First-principles data

Rb2TeBr3Cl3 (Cm) / DFT-r2SCAN / unit-cell edge length a 10.58 angstrom / lattice constant b 10.63 angstrom / lattice constant c 7.512 angstrom / ρ 3.565 g/cm³ / average nearest-neighbor distance ⟨d_NN⟩ 2.817 angstrom / conventional unit cell angle β 134.7 deg